formula; system; theory; interatomic distance d(Ta-Si) [Å]; min. Ta-Cl distance (centre to ligand) [Å]; maximum centre-to-ligand Ta–Cl distance [Å]; θ_min(Cl–Ta–Cl) [degrees]; max. bond angle Cl-Ta-Cl [degrees]; Cl-Ta-Si bond angle (min.) [degrees]
gaseous Ta(SiCl3)Cl4; name: tetrachloro(trichlorosilyl)tantalum; ωB97X-D3(BJ); 2.565; 2.255; 2.299; 94; 160; 80
gaseous Ta(SiH3)Cl4; name: tetrachloro(silyl)tantalum; ωB97X-D3(BJ); 2.604; 2.263; 2.299; 93; 159; 79